First-principles data

With r2SCAN with HSE06 band edges, we obtain for an yttrium dopant on a silicon site (Y$_{Si}$) in 4H-CSi (substitutional site 2a, coordination number 4 with C ligands, mean bond length at the site 1.88 Å) (remark: this method missed its lab check on levels) a zero-phonon line energy E$_{ZPL}$ for capture of an electron by the defect with charge 0 of 2.15 eV, a lattice relaxation energy for electron capture by the 0 charge state of 0.34 eV, an average phonon energy ⟨ħω⟩ for electron trapping at a defect of charge 0 of 70 meV, a lower bound on the electron–phonon coupling strength (Huang–Rhys S) for electron capture at defect charge 0 of 4.8, a classical NMP barrier (e⁻ capture, initial charge state 0) of 2.43 eV and a photoluminescence linewidth at 300 K for recombination of a conduction-band electron with the defect in charge state 0 of 0.39 eV.

Calculations on AlH2(hfac) adsorbed on Cu(111) (hfac: hexafluoroacetylacetonate) with r2SCAN+rVV10//rev-vdW-DF2 (remark: the same calculation in rev-vdW-DF2 missed its lab check; a bond is so stretched that an adsorbate may be little more than its pieces) yield a binding energy to the surface (negative if bound) of -1.90 eV and a formation energy w.r.t. Al(s) + H$_{2}$O(g) + CH$_{4}$(g) + HF(g) + H$_{2}$(g) of 7.68 eV.

With rev-vdW-DF2, we obtain for Al–Me-amd bond scission in Al(Me-amd)(CH$_{3}$)* to Al(CH$_{3}$)* + Me-amd* on the Al/Co-terminated CoAl(110) slab (Me-amd: N,N'-dimethylacetamidinate) (remark: this method puts whole depositions too far uphill) a ΔE$_{r}$ (each adsorbed species calculated separately) of -0.24 eV.

Calculations on GaAs (space group F-43m) doped with 8.1×10²⁰ cm⁻³ Si occupying 3.7% of the As sublattice (neutral dopants in a periodic supercell, undoped r2SCAN lattice parameters, without SOC) with HSE06 on r2SCAN geometries (remark: not checked against measurements) yield a conduction valley offset ΔE$_{L}$ from the band edge (undoped host) of 0.405 eV and a L-valley energy shift with respect to the CB edge due to doping of -0.028 eV.

With DFT-r2SCAN, we obtain for Al on Ga's site in InGaZnO4 (space group P2/m) (with its cations ordered, in its lowest form at each charge) (remark: not checked against measurements) a P$_{min}$ (q = 0), lowest principal value of the elastic dipole tensor P$_{ij}$ (P > 0 for expansion) of -4.1 eV, an intermediate principal elastic dipole component, charge 0 (sign convention: positive = expansive) of -3.7 eV and a highest principal component of the elastic dipole tensor, P$_{max}$ (charge state 0, positive for expansion of the host) of -3.3 eV.

Calculations on the aqueous conversion of [Cr(C2H8N2)(H2O)4]³⁺ (octahedral, quartet, ligand bound by 2 amine N) to [Cr(C2H9N2)(OH)(H2O)4]³⁺ (octahedral, quartet, ligand bound by 1 amine N, protonated at amine N) (balanced by liquid water; ligand, in any protonation state: ethylenediamine) with r2SCAN-D4/SMD//B3LYP-D4 with no outer waters (remark: not checked against measurements) yield a standard Gibbs energy change (ΔG°, 25 °C) of -4.2 kJ mol⁻¹.

With ωB97M-V//ωB97X-D3(BJ), we obtain for the electron-induced heterolytic cleavage InCl$_{2}$(OCH$_{2}$CF$_{3}$) → InCl(OCH$_{2}$CF$_{3}$)⁺ + Cl⁻ in the gas phase (remark: not checked against measurements) a thermochemical threshold E$_{th}$(0 K) of 7.86 eV.

With ωB97X-D3(BJ), we obtain for gaseous IrMeCl2 (name: dichloro(methyl)iridium) an Ir Hirshfeld charge of 0.26 e, a total Hirshfeld charge of the methyl group of 0.01 e, a Hirshfeld atomic charge of each Cl of -0.14 e, an unpaired spin population on iridium from Hirshfeld analysis of 1.49, a Hirshfeld spin population on CH₃ of 0.02 and a Hirshfeld spin density on each chlorine atom of 0.25.